Computed values

Compound  Symmetry  Case  Method  Remark  Conduction band minimum below the vacuum level [eV]
Ba₃Y₂O₆ (barium yttrium oxide)  I4/mmm  (101) surface, 4.3 Å thick film  LDA  -  0.8
LaYCu₂O₄ (lanthanum yttrium copper oxide)  P3̄m1  (112̄0) surface, 9.2 Å thick film  HSE06  -  1.2
Sr₅Se₄Te(100) surface  I4/m  5.0 Å thick film  r²SCAN  -  1.7
ZnBi₂F₁₂ (zinc bismuth fluoride)  -  O replacing F (site 2 of 6) in a sheet, 8.33% O-doped  r²SCAN  -  8.4
Sr₃CoC₃N₃(0001) surface  P6₃/m  8.0 Å thick film  HSE06  -  1.6
Ge₈S₃Se₃Te₂  Cm  free-standing 2D crystal, 2 monolayers  HISS  doubtful  3.3
LiInSi2O6  C2/c  (001) surface, 10.1 Å film  HSE06  -  3.7
Cd₅SSe₃Te(112̄0) surface  R3m  8.6 Å thick film  HSE12s  -  4.0
Mg₂C₃ (dimagnesium tricarbide)  C2/m  (100) surface, 4.7 Å thick film  LDA  -  3.1
NiBi2F8  C2/m  sheet, 1 layer  rVV10  not the ground state  6.2
SnGeO3  R-3  sheet, 2 layers  rVV10  -  2.8
BiGaO3  P21/c  (001) surface, 7.5 Å film  vdW-DF-C09  -  2.6